DFT results

SevenNet-l3i5 (machine-learned potential) run on Na4OI2 in I4/mmm (remark: without LO-TO splitting) finished: maximum zone-center phonon frequency (no LO-TO splitting) = 366 cm-1
DFT-PBE run on SnGe2SiO8 in Pmmm, +1.5% biaxial strain in the (001) plane (remark: without LO-TO splitting) finished: maximum zone-center phonon frequency (no LO-TO splitting) = 820 cm-1
DFT-r2SCAN run on HfSnTe4, sheet (remark: without LO-TO splitting) finished: maximum zone-center phonon frequency (no LO-TO splitting) = 173 cm-1
DFT-PBEsol run on Co₃Pt in Pm3̄m, cubic, at 10 GPa (remark: without LO-TO splitting) finished: maximum zone-center phonon frequency (no LO-TO splitting) = 249 cm-1
DFT-r2SCAN run on RbAgSe in F4̄3m, cubic (remark: without LO-TO splitting) finished: maximum zone-center phonon frequency (no LO-TO splitting) = 149 cm-1
DFT-PBEsol run on AlS, 2D sheet (remark: without LO-TO splitting) finished: maximum zone-center phonon frequency (no LO-TO splitting) = 497 cm-1
DFT-PBEsol run on ordered Mg₀.₅Hg₀.₅S in R3m, rhombohedral, (0001)-plane biaxial strain: -1.5% (remark: without LO-TO splitting) finished: maximum zone-center phonon frequency (no LO-TO splitting) = 340 cm-1
PET-OMat-S+D3(BJ) (machine-learned potential) run on ordered GaTe₀.₂₅Se₀.₅S₀.₂₅ in P3m1, trigonal (remark: without LO-TO splitting) finished: maximum zone-center phonon frequency (no LO-TO splitting) = 314 cm-1
PET-OMAD-S (machine-learned potential) run on WS₃ in Pm3̄m, cubic, (111)-plane biaxial strain: -1.2% (remark: without LO-TO splitting) finished: maximum zone-center phonon frequency (no LO-TO splitting) = 412 cm-1
DFT (LDA) run on 1T-TaSe₂ (remark: without LO-TO splitting) finished: maximum zone-center phonon frequency (no LO-TO splitting) = 271 cm-1
DFT (LDA) run on trigonal Se in P3221 (remark: without LO-TO splitting) finished: maximum zone-center phonon frequency (no LO-TO splitting) = 198 cm-1; vs measured: highest zone-centre phonon 237 cm⁻¹ (trigonal, A1 mode, Raman scattering)
PET-OMAD-S (machine-learned potential) run on CaLaLi4Ge4 in C2/m (remark: without LO-TO splitting) finished: maximum zone-center phonon frequency (no LO-TO splitting) = 360 cm-1